Relaxed structures from a DFT study of these cases:
- an O vacancy with added 2 H near the interface of amorphous HfO2 on monolayer WS2
- an O vacancy near the interface of amorphous HfO2 on monolayer WS2

They can include metastable forms and reference structures, such as a clean host or a free molecule. Learned potentials proposed many of the starting structures, and made any amorphous part.

A periodic cell (H10Hf46O95S32W16, charge +4), relaxed in r2SCAN+rVV10:
199
Lattice="12.6808 0 0 0 10.9819 0 0 0 19.6542" pbc="T T T"
S 7.761 1.371 1.503
S 10.98 1.374 1.529
S 6.173 4.116 1.537
S 9.379 4.095 1.503
S 12.573 4.1 1.53
S 10.969 6.844 1.474
S 1.467 6.861 1.531
S 7.76 6.862 1.495
S 3.046 9.629 1.547
S 6.183 9.623 1.55
S 9.379 9.624 1.497
S 12.577 9.627 1.494
S 1.462 1.378 1.567
S 4.596 1.382 1.57
S 3.027 4.117 1.592
S 4.588 6.882 1.573
W 9.361 5.944 3.039
W 10.981 8.687 3.027
W 12.552 0.447 3.106
W 3.025 0.455 3.139
W 6.203 0.461 3.11
W 9.361 0.463 3.057
W 1.446 3.2 3.146
W 4.615 3.209 3.136
W 7.787 3.201 3.068
W 10.963 3.211 3.087
W 12.549 5.943 3.07
W 3.028 5.955 3.136
W 6.199 5.958 3.095
W 1.454 8.693 3.085
W 4.617 8.705 3.126
W 7.785 8.69 3.064
S 7.797 1.383 4.646
S 10.922 1.367 4.629
S 9.368 4.132 4.629
S 7.806 6.869 4.626
S 10.933 6.855 4.583
S 9.394 9.584 4.578
S 12.542 9.582 4.617
S 1.43 1.358 4.707
S 4.624 1.368 4.692
S 3.033 4.134 4.723
S 6.233 4.129 4.653
S 12.523 4.14 4.665
S 1.423 6.871 4.666
S 4.633 6.87 4.682
S 3.019 9.591 4.684
S 6.229 9.605 4.674
H 11.219 7.93 6.656
H 8.837 10.003 6.709
H 5.233 3.635 6.778
H 5.118 1.194 7.025
H 8.955 3.434 7.157
O 11.78 10.666 7.181
O 11.915 2.499 7.325
H 6.232 5.512 7.322
O 11.972 7.827 7.253
Hf 10.556 1.133 7.441
O 9.005 10.676 7.38
O 6.682 6.337 7.534
O 5.255 3.883 7.72
O 3.41 6.588 7.65
O 8.882 2.842 7.929
O 4.163 9.951 7.926
O 5.219 1.2 7.996
O 1.252 4.889 8.006
O 1.782 9.928 7.954
O 2.549 2.691 8.144
Hf 3.308 4.731 8.235
Hf 2.827 0.629 8.432
Hf 12.483 6.194 8.379
O 11.157 4.775 8.486
O 7.509 8.892 8.536
Hf 12.543 9.495 8.521
Hf 3.112 8.298 8.578
Hf 0.491 3.031 8.711
Hf 6.792 2.615 8.77
Hf 5.944 10.113 8.807
O 1.11 7.71 8.982
O 7.396 0.671 9.231
O 0.894 1.104 9.296
Hf 7.163 6.939 9.297
O 10.417 0.641 9.384
O 9.133 6.353 9.427
Hf 9.06 9.975 9.436
O 5.19 8.033 9.477
O 10.682 8.795 9.495
O 7.394 4.461 9.57
Hf 9.58 4.34 9.709
O 3.619 5.147 10.143
O 3.145 0.295 10.312
O 12.196 6.426 10.384
O 5.899 2.521 10.498
O 11.251 3.104 10.465
O 0.434 9.748 10.488
O 1.026 3.721 10.556
O 2.944 8.22 10.655
O 5.735 10.503 10.71
O 8.56 2.648 10.818
O 8.407 8.455 10.884
Hf 10.159 7.275 11.022
O 6.347 6.195 11.096
Hf 0.802 7.9 11.217
Hf 1.123 0.57 11.292
Hf 10.28 1.525 11.27
Hf 4.477 6.953 11.258
O 8.801 10.91 11.292
O 10.265 5.233 11.434
Hf 6.996 1.001 11.475
Hf 6.725 4.155 11.641
Hf 2.772 3.999 11.758
Hf 12.235 4.633 11.768
Hf 4.028 10.231 11.895
O 1.462 5.579 12.045
O 11.613 8.168 12.132
O 12.016 0.799 12.203
O 2.012 2.158 12.348
O 4.833 4.146 12.402
O 5.094 8.552 12.434
O 2.106 10.312 12.531
Hf 8.246 9.264 12.8
O 4.733 0.713 12.886
O 6.912 2.428 12.997
O 8.144 4.691 13.016
O 9.28 7.366 13.026
O 3.705 6.498 13.086
O 1.494 7.952 13.055
O 9.773 1.729 13.227
O 7.134 10.847 13.219
O 12.366 3.542 13.415
O 9.951 9.824 13.507
O 12.173 6.129 13.695
O 2.701 4.119 13.8
Hf 1.738 6.146 14.09
Hf 11.043 7.951 14.135
Hf 11.12 0.398 14.175
O 5.993 5.935 14.2
Hf 1.348 2.551 14.31
Hf 8.538 3.046 14.302
Hf 4.965 7.709 14.349
Hf 8.028 6.293 14.427
O 7.128 8.3 14.367
Hf 1.589 9.492 14.444
Hf 5.914 0.913 14.512
Hf 4.624 4.485 14.544
O 12.228 9.638 14.531
O 1.76 0.546 14.784
O 3.546 9.112 14.847
O 4.723 2.477 15.161
O 9.973 6.17 15.171
Hf 11.55 4.798 15.264
O 12.43 1.736 15.406
O 0.922 4.603 15.436
O 1.29 7.595 15.424
O 7.508 1.813 15.533
O 10.192 3.262 15.457
O 7.784 4.535 15.519
O 3.465 5.964 15.482
O 5.67 10.34 15.695
O 10.142 0.56 15.835
O 9.926 8.714 15.882
O 2.231 2.612 16.218
O 5.228 7.824 16.365
O 11.951 6.581 16.451
O 7.827 6.939 16.478
O 5.255 4.506 16.613
Hf 7.05 8.898 16.623
O 1.62 9.678 16.704
Hf 1.258 0.717 16.835
Hf 3.884 9.529 16.887
Hf 11.195 2.092 17.103
O 8.053 10.545 17.123
Hf 4.211 2.466 17.166
O 11.776 4.101 17.233
Hf 10.127 7.124 17.153
Hf 0.781 7.762 17.323
O 3.322 0.542 17.384
Hf 1.187 4.014 17.405
Hf 7.188 5.08 17.357
Hf 10.214 10.192 17.396
O 12.029 0.123 17.454
Hf 7.73 1.562 17.529
Hf 3.782 6.029 17.497
O 3.057 7.936 17.843
O 1.596 5.965 17.902
O 5.794 1.59 17.952
O 11.545 8.474 17.991
O 0.494 2.223 18.09
O 7.84 3.446 18.137
O 3.232 4.04 18.093
O 9.714 1.256 18.235
O 8.869 8.532 18.247
O 5.641 9.434 18.169
O 9.12 5.684 18.269
O 5.66 6.102 18.524
H 5.833 10.285 18.593
H 9.499 4.909 18.701
H 5.831 6.872 19.08
H 8.735 8.367 19.187

A periodic cell (H10Hf46O95S32W16, charge +4), relaxed in r2SCAN+rVV10:
199
Lattice="12.6808 0 0 0 10.9819 0 0 0 19.6542" pbc="T T T"
S 7.796 1.35 1.498
S 11.018 1.345 1.514
S 6.214 4.099 1.53
S 9.412 4.077 1.493
S 12.61 4.08 1.509
S 1.512 6.843 1.518
S 7.797 6.839 1.499
S 11.004 6.828 1.466
S 3.091 9.604 1.543
S 9.416 9.6 1.494
S 12.617 9.603 1.489
S 1.504 1.348 1.551
S 4.64 1.358 1.565
S 3.078 4.096 1.576
S 4.632 6.861 1.578
S 6.224 9.597 1.55
W 9.399 0.44 3.047
W 9.403 5.924 3.036
W 11.02 8.667 3.024
W 3.067 0.433 3.132
W 6.242 0.438 3.107
W 12.592 0.424 3.096
W 1.491 3.175 3.118
W 4.662 3.187 3.131
W 7.822 3.184 3.062
W 10.996 3.184 3.065
W 3.067 5.931 3.126
W 6.24 5.93 3.099
W 12.588 5.929 3.051
W 1.495 8.672 3.079
W 4.657 8.682 3.128
W 7.825 8.667 3.067
S 10.96 1.344 4.611
S 7.839 1.365 4.638
S 9.409 4.108 4.619
S 12.562 4.115 4.623
S 7.848 6.844 4.628
S 10.98 6.838 4.578
S 9.436 9.566 4.577
S 12.582 9.559 4.616
S 1.471 1.343 4.693
S 4.663 1.349 4.687
S 3.076 4.103 4.701
S 6.271 4.103 4.663
S 1.463 6.849 4.652
S 4.667 6.843 4.685
S 3.058 9.573 4.681
S 6.269 9.584 4.675
H 1.025 4.638 6.505
H 8.847 9.983 6.714
H 11.267 7.517 6.788
H 5.029 1.28 7.06
H 8.914 3.467 7.12
O 11.713 10.637 7.195
O 11.867 2.51 7.276
H 6.174 5.514 7.344
Hf 10.498 1.136 7.416
O 12.027 7.587 7.385
O 8.96 10.685 7.368
O 1.201 4.713 7.46
O 6.671 6.323 7.539
O 3.318 6.513 7.764
O 8.824 2.885 7.897
O 5.228 3.925 7.888
O 5.133 1.213 8.03
O 1.742 9.916 7.985
O 4.14 9.946 7.955
O 2.533 2.689 8.284
Hf 3.438 4.603 8.296
Hf 12.483 9.385 8.449
Hf 2.811 0.613 8.463
O 11.162 4.83 8.5
Hf 0.019 6.029 8.622
Hf 3.11 8.277 8.604
O 7.483 8.923 8.572
Hf 6.674 2.763 8.685
Hf 0.382 2.975 8.721
Hf 5.928 10.171 8.816
O 1.138 7.701 9.092
O 7.364 0.71 9.228
O 0.855 1.139 9.332
Hf 7.149 6.952 9.29
O 10.364 0.734 9.367
Hf 9.042 10.021 9.442
O 9.125 6.398 9.462
O 5.183 8.022 9.479
O 10.648 8.835 9.486
O 7.428 4.508 9.581
Hf 9.575 4.394 9.68
O 0.919 4.524 9.92
O 3.733 5.141 10.231
O 3.095 0.302 10.348
O 0.332 9.818 10.404
O 5.947 2.578 10.502
O 11.494 3.06 10.462
O 12.166 6.57 10.545
O 2.959 8.277 10.687
O 5.671 10.575 10.721
O 8.679 2.752 10.872
O 8.413 8.517 10.912
O 6.373 6.215 11.125
Hf 10.166 7.314 11.053
Hf 4.499 6.981 11.24
Hf 1.07 0.561 11.282
Hf 10.317 1.572 11.288
Hf 0.77 8.072 11.257
O 8.848 10.97 11.303
Hf 7.046 1.032 11.396
O 10.292 5.221 11.406
Hf 6.792 4.177 11.646
Hf 12.269 4.68 11.728
Hf 2.97 4.041 11.831
Hf 3.997 10.226 11.919
O 1.806 2.383 12.086
O 1.502 5.398 12.14
O 11.572 8.314 12.186
O 12.009 0.782 12.26
O 4.931 4.099 12.502
O 5.092 8.56 12.452
O 2.01 10.238 12.475
Hf 8.219 9.275 12.821
O 4.506 0.701 13.027
O 6.943 2.394 12.974
O 8.172 4.692 13.047
O 3.709 6.441 13.049
O 9.272 7.368 13.036
O 1.502 7.902 13.068
O 7.012 10.82 13.111
O 9.785 1.735 13.249
O 12.291 3.568 13.41
O 9.89 9.85 13.582
O 12.142 6.15 13.652
O 2.797 4.018 13.866
Hf 1.772 6.122 14.104
Hf 11.099 0.388 14.199
O 5.997 5.955 14.213
Hf 11.03 7.951 14.167
Hf 1.288 2.589 14.267
Hf 8.53 3.031 14.321
Hf 4.953 7.702 14.349
Hf 8.02 6.297 14.445
O 7.122 8.311 14.385
Hf 1.571 9.481 14.439
Hf 5.893 0.9 14.476
Hf 4.688 4.466 14.619
O 12.213 9.626 14.578
O 1.695 0.574 14.693
O 3.542 9.136 14.822
O 4.776 2.471 15.226
Hf 11.53 4.802 15.218
O 9.949 6.157 15.189
O 12.407 1.777 15.415
O 0.914 4.597 15.387
O 1.334 7.59 15.42
O 7.499 1.786 15.533
O 10.165 3.277 15.483
O 7.728 4.523 15.526
O 3.488 5.975 15.478
O 5.683 10.351 15.698
O 10.127 0.582 15.864
O 9.892 8.717 15.912
O 2.205 2.608 16.185
O 11.945 6.647 16.363
O 5.217 7.842 16.358
O 7.817 6.937 16.493
Hf 7.048 8.902 16.629
O 5.248 4.527 16.664
O 1.613 9.7 16.665
Hf 1.23 0.741 16.791
Hf 3.879 9.538 16.87
Hf 11.173 2.118 17.113
Hf 4.196 2.443 17.189
O 11.775 4.142 17.205
Hf 10.128 7.125 17.163
O 8.048 10.543 17.16
Hf 0.777 7.779 17.303
O 12.024 0.136 17.446
O 3.3 0.547 17.364
Hf 1.178 4.015 17.377
Hf 7.189 5.085 17.381
Hf 10.204 10.202 17.418
Hf 7.715 1.561 17.534
Hf 3.772 6.037 17.506
O 3.043 7.952 17.832
O 1.577 5.974 17.867
O 5.784 1.598 17.988
O 11.549 8.468 17.998
O 0.478 2.238 18.076
O 7.846 3.444 18.14
O 3.205 4.042 18.079
O 5.624 9.44 18.166
O 9.706 1.265 18.253
O 9.122 5.686 18.281
O 8.872 8.525 18.265
O 5.652 6.13 18.528
H 5.819 10.282 18.604
H 9.5 4.913 18.721
H 5.82 6.901 19.085
H 8.732 8.351 19.202

A periodic cell (H10Hf46O95S32W16, charge +3, net moment 1 μB), relaxed in r2SCAN+rVV10:
199
Lattice="12.6808 0 0 0 10.9819 0 0 0 19.6542" pbc="T T T"
S 7.791 1.513 1.511
S 11 1.519 1.544
S 9.409 4.234 1.521
S 12.586 4.24 1.538
S 6.21 4.252 1.527
S 1.484 7.001 1.518
S 7.794 7 1.498
S 10.988 6.982 1.481
S 3.067 9.775 1.534
S 6.211 9.773 1.54
S 9.399 9.773 1.494
S 12.594 9.772 1.492
S 1.478 1.523 1.558
S 4.622 1.524 1.555
S 3.051 4.258 1.574
S 4.614 7.031 1.556
W 10.999 8.829 3.026
W 3.048 0.605 3.127
W 6.222 0.607 3.106
W 9.386 0.605 3.071
W 12.576 0.59 3.108
W 1.473 3.342 3.138
W 7.81 3.344 3.076
W 10.988 3.348 3.107
W 4.644 3.35 3.12
W 3.053 6.098 3.116
W 6.22 6.096 3.079
W 9.387 6.085 3.053
W 12.574 6.088 3.074
W 1.478 8.834 3.073
W 7.804 8.834 3.06
W 4.64 8.852 3.111
S 6.25 4.28 4.647
S 9.387 4.272 4.645
S 7.814 7.01 4.628
S 10.961 7.008 4.589
S 9.411 9.72 4.574
S 12.568 9.713 4.615
S 1.461 1.505 4.701
S 4.641 1.517 4.686
S 7.812 1.523 4.653
S 10.954 1.5 4.663
S 3.071 4.273 4.699
S 12.558 4.285 4.671
S 1.461 7.014 4.655
S 4.654 7.015 4.663
S 3.044 9.741 4.67
S 6.245 9.75 4.665
H 9.012 10.143 6.649
H 11.358 7.365 6.811
H 4.806 2.806 7.069
H 8.942 3.334 7.168
O 11.946 10.694 7.283
H 6.348 5.356 7.425
O 12.14 7.459 7.375
O 9.159 10.759 7.38
O 12.03 2.679 7.536
O 5.245 3.539 7.539
O 3.405 6.746 7.516
Hf 10.733 1.172 7.567
O 1.669 4.77 7.654
O 4.257 9.764 7.843
H 11.283 4.038 7.854
O 8.945 2.784 7.971
O 5.902 5.995 7.995
O 1.866 9.757 8.029
Hf 3.729 4.939 8.207
O 5.125 1.042 8.266
O 10.968 4.895 8.277
Hf 3.086 0.442 8.403
Hf 12.587 9.259 8.415
Hf 1.104 2.926 8.485
O 7.504 8.877 8.462
Hf 0.177 5.867 8.573
Hf 3.194 8.234 8.701
Hf 6.655 2.419 8.755
Hf 5.935 10.11 8.87
O 1.24 7.494 9.114
O 7.461 0.6 9.234
O 1.14 1.104 9.243
Hf 7.088 6.978 9.349
O 10.448 0.648 9.445
O 3.032 3.203 9.418
O 9.005 6.317 9.376
O 10.654 8.774 9.389
Hf 9.057 9.984 9.394
O 7.348 4.322 9.552
O 5.239 8.081 9.609
Hf 9.46 4.3 9.711
O 0.563 4.224 9.911
O 3.641 5.589 10.085
O 3.172 0.101 10.331
O 12.104 6.477 10.406
O 0.381 9.683 10.354
O 5.891 2.446 10.55
O 11.064 3.156 10.579
O 2.997 8.24 10.831
O 8.36 8.453 10.827
O 5.774 10.515 10.804
O 8.509 2.609 10.928
Hf 10.134 7.294 10.944
O 6.448 6.202 11.132
Hf 1.129 0.469 11.198
Hf 0.772 7.9 11.219
Hf 10.281 1.502 11.327
O 8.82 10.863 11.301
Hf 2.864 3.961 11.404
O 10.166 5.288 11.385
Hf 4.531 6.921 11.385
Hf 7.054 0.996 11.509
Hf 6.735 4.11 11.601
Hf 12.124 4.645 11.696
O 1.47 5.412 11.931
Hf 4.024 10.129 11.918
O 1.76 2.284 12.013
O 11.549 8.209 12.106
O 12.016 0.721 12.188
O 4.78 4.301 12.205
O 5.231 8.551 12.495
O 2.035 10.226 12.49
Hf 8.204 9.229 12.783
O 4.559 0.603 13.042
O 6.797 2.418 13.038
O 8.127 4.63 13.019
O 9.221 7.339 12.983
O 1.413 7.857 13.051
O 3.682 6.566 13.195
O 7.128 10.842 13.246
O 9.737 1.649 13.275
O 12.258 3.503 13.346
O 9.905 9.771 13.523
O 2.747 3.982 13.635
O 12.11 6.069 13.569
Hf 1.747 6.038 14.005
Hf 1.296 2.553 14.149
Hf 10.997 7.892 14.098
Hf 11.122 0.32 14.164
O 5.952 5.909 14.178
Hf 8.486 2.985 14.312
Hf 7.995 6.24 14.404
Hf 5.012 7.739 14.383
O 7.148 8.267 14.412
Hf 1.565 9.42 14.405
Hf 5.863 0.84 14.523
Hf 4.583 4.429 14.498
O 12.201 9.544 14.547
O 1.674 0.519 14.66
O 3.533 9.095 14.822
O 9.931 6.112 15.123
O 4.739 2.456 15.151
Hf 11.51 4.74 15.162
O 12.396 1.733 15.347
O 0.888 4.523 15.295
O 1.377 7.496 15.381
O 10.142 3.228 15.452
O 7.739 4.487 15.511
O 3.359 5.733 15.503
O 7.484 1.75 15.554
O 5.668 10.227 15.694
O 10.131 0.504 15.819
O 9.868 8.667 15.88
O 2.22 2.575 16.102
O 11.931 6.599 16.281
O 5.189 7.739 16.392
O 7.805 6.88 16.482
O 5.234 4.467 16.605
O 1.6 9.643 16.631
Hf 1.236 0.699 16.723
Hf 7.05 8.843 16.657
Hf 3.852 9.478 16.872
Hf 11.177 2.066 17.053
Hf 4.184 2.433 17.128
O 11.774 4.096 17.145
Hf 10.12 7.07 17.11
Hf 0.777 7.71 17.243
O 8.04 10.491 17.166
O 3.294 0.503 17.306
Hf 1.178 3.966 17.29
O 12.029 0.087 17.4
Hf 7.157 5.032 17.353
Hf 10.213 10.148 17.381
Hf 7.708 1.519 17.538
Hf 3.751 5.96 17.474
O 1.548 5.906 17.841
O 3.01 7.885 17.814
O 5.759 1.542 17.923
O 11.549 8.405 17.945
O 0.483 2.199 18.003
O 7.813 3.402 18.146
O 3.186 3.974 18.068
O 9.716 1.227 18.209
O 9.117 5.635 18.243
O 5.604 9.377 18.175
O 8.885 8.47 18.255
O 5.619 6.026 18.534
H 5.797 10.222 18.607
H 9.492 4.862 18.683
H 5.771 6.782 19.116
H 8.758 8.251 19.186

A periodic cell (H10Hf46O95S32W16, charge +3, net moment 1 μB), relaxed in r2SCAN+rVV10:
199
Lattice="12.6808 0 0 0 10.9819 0 0 0 19.6542" pbc="T T T"
S 7.737 1.473 1.524
S 6.152 4.211 1.531
S 9.355 4.195 1.535
S 10.932 6.949 1.501
S 1.42 6.971 1.54
S 7.739 6.963 1.503
S 6.148 9.735 1.55
S 9.344 9.737 1.514
S 12.533 9.737 1.526
S 1.415 1.483 1.58
S 4.561 1.482 1.565
S 10.945 1.48 1.571
S 2.987 4.219 1.585
S 12.526 4.203 1.557
S 4.551 6.992 1.561
S 2.998 9.735 1.555
W 2.99 0.567 3.145
W 6.163 0.569 3.116
W 9.326 0.568 3.092
W 12.519 0.554 3.138
W 4.586 3.311 3.127
W 7.751 3.305 3.086
W 10.931 3.312 3.129
W 9.328 6.047 3.065
W 2.994 6.06 3.127
W 6.162 6.058 3.08
W 12.514 6.051 3.095
W 1.415 8.798 3.106
W 4.58 8.813 3.121
W 7.741 8.794 3.069
W 10.938 8.791 3.053
W 1.413 3.304 3.156
S 6.19 4.245 4.65
S 7.75 6.97 4.635
S 10.897 6.966 4.609
S 9.339 9.679 4.588
S 1.41 1.47 4.723
S 4.585 1.482 4.697
S 7.748 1.486 4.668
S 10.894 1.463 4.69
S 3.019 4.235 4.709
S 9.324 4.237 4.658
S 12.501 4.249 4.692
S 1.406 6.971 4.676
S 4.6 6.974 4.667
S 2.991 9.703 4.691
S 6.184 9.711 4.674
S 12.499 9.68 4.657
H 9.058 10.118 6.645
H 11.308 7.338 6.829
H 4.832 2.821 7.089
H 9.012 3.377 7.151
O 12.124 7.449 7.341
O 9.315 10.7 7.372
O 12.156 2.597 7.48
O 5.271 3.562 7.546
H 6.374 5.346 7.473
O 3.432 6.79 7.496
Hf 10.725 1.277 7.579
O 1.679 4.819 7.634
O 12.116 10.853 7.552
O 4.275 9.791 7.847
O 8.988 2.792 7.931
O 5.906 6.011 7.994
O 1.891 9.798 8.06
O 5.165 1.061 8.244
Hf 3.756 4.993 8.174
Hf 3.162 0.483 8.397
Hf 1.144 3.041 8.425
O 11.01 4.971 8.409
Hf 12.605 9.185 8.435
O 7.537 8.904 8.453
H 0.412 0.628 8.55
Hf 0.07 5.847 8.579
Hf 6.707 2.454 8.744
Hf 3.187 8.26 8.707
Hf 5.967 10.125 8.857
O 1.235 7.519 9.1
O 7.495 0.611 9.2
O 1.056 1.091 9.19
Hf 7.099 7.011 9.345
O 3.046 3.137 9.377
O 9.002 6.379 9.398
O 10.691 8.797 9.399
Hf 9.09 10.014 9.397
O 10.409 0.73 9.456
O 7.399 4.334 9.516
Hf 9.57 4.369 9.644
O 5.249 8.105 9.61
O 0.647 4.215 9.961
O 3.628 5.592 10.053
O 3.132 0.167 10.336
O 12.142 6.503 10.446
O 0.399 9.697 10.355
O 5.911 2.471 10.526
O 11.096 3.184 10.617
O 3.011 8.245 10.839
O 8.377 8.49 10.831
O 5.767 10.561 10.78
O 8.5 2.605 10.95
Hf 10.149 7.316 10.959
O 6.466 6.218 11.12
Hf 0.805 7.907 11.231
Hf 1.12 0.452 11.263
Hf 10.274 1.546 11.343
O 8.831 10.884 11.311
Hf 2.838 3.968 11.37
O 10.19 5.319 11.388
Hf 4.541 6.893 11.395
Hf 7.072 1.028 11.504
Hf 6.77 4.133 11.565
Hf 12.142 4.67 11.71
O 1.496 5.451 11.945
Hf 4.039 10.134 11.884
O 1.752 2.286 11.997
O 4.782 4.367 12.149
O 11.572 8.237 12.12
O 12.014 0.725 12.209
O 5.238 8.557 12.472
O 2.042 10.223 12.499
Hf 8.22 9.257 12.781
O 6.782 2.441 13.034
O 8.135 4.647 13.016
O 9.236 7.362 12.983
O 4.535 0.58 13.057
O 1.43 7.871 13.071
O 3.701 6.587 13.22
O 7.121 10.861 13.233
O 9.743 1.664 13.297
O 12.274 3.52 13.358
O 9.914 9.791 13.536
O 2.762 3.982 13.608
O 12.127 6.086 13.586
Hf 1.761 6.049 14.017
Hf 11.01 7.911 14.1
Hf 11.127 0.336 14.181
Hf 1.306 2.569 14.157
O 5.965 5.938 14.178
Hf 8.488 3.003 14.311
Hf 8.009 6.257 14.401
Hf 5.038 7.778 14.379
O 7.167 8.289 14.41
Hf 1.574 9.424 14.428
Hf 5.859 0.851 14.515
Hf 4.594 4.453 14.478
O 12.21 9.56 14.562
O 1.676 0.529 14.66
O 3.54 9.102 14.838
O 4.747 2.478 15.137
O 9.947 6.134 15.126
Hf 11.519 4.752 15.175
O 0.901 4.528 15.299
O 12.405 1.748 15.358
O 1.381 7.503 15.399
O 7.486 1.76 15.546
O 10.144 3.247 15.462
O 7.751 4.507 15.509
O 3.353 5.713 15.511
O 5.682 10.23 15.683
O 10.136 0.522 15.836
O 9.885 8.684 15.891
O 2.233 2.584 16.102
O 11.944 6.592 16.316
O 5.201 7.747 16.393
O 7.819 6.897 16.483
O 5.25 4.482 16.598
O 1.608 9.653 16.645
Hf 1.247 0.71 16.729
Hf 7.064 8.856 16.658
Hf 3.864 9.486 16.878
Hf 11.187 2.077 17.064
Hf 4.2 2.448 17.118
Hf 10.131 7.083 17.117
O 11.79 4.099 17.154
O 8.05 10.503 17.173
O 3.309 0.514 17.299
Hf 1.194 3.975 17.296
Hf 0.787 7.714 17.262
O 12.04 0.101 17.41
Hf 7.167 5.047 17.351
Hf 10.224 10.16 17.393
Hf 7.721 1.533 17.529
Hf 3.765 5.966 17.474
O 3.023 7.892 17.819
O 5.772 1.55 17.912
O 1.565 5.91 17.858
O 0.503 2.208 18.012
O 11.559 8.418 17.957
O 7.818 3.415 18.143
O 3.205 3.98 18.071
O 9.724 1.242 18.221
O 9.127 5.646 18.247
O 5.617 9.397 18.173
O 8.895 8.482 18.264
O 5.631 6.035 18.538
H 5.809 10.249 18.594
H 9.501 4.87 18.683
H 5.785 6.788 19.123
H 8.769 8.266 19.195
